Calculated properties

According to r2SCAN+rVV10, CF3COOH/(2×1)-O/W(110) with half a monolayer of threefold-site O (molecular adsorption, coverage 0.88 nm⁻²) has a min. d(O–W), adsorbate O to surface W of 2.15 Å, a min. d(C–W), adsorbate C to surface W of 2.21 Å, a largest C-O bond length change upon adsorption of 0.233 Å, a largest C-F bond length change upon adsorption of 0.020 Å and a largest Δr(C–C) upon adsorption of -0.011 Å.